Computed values

NiCoIr10 (space group No. 139) by DFT-PBEsol → energy of mixing from Ir5Ni and Ir5Co in the P4/mmm structure 5.713 meV/atom, Poisson's ratio (Hill average) 0.246, longitudinal speed of sound in a polycrystal 5.527 km/s, transverse speed of sound in a polycrystal 3.208 km/s, elastic Debye temperature 445.2 K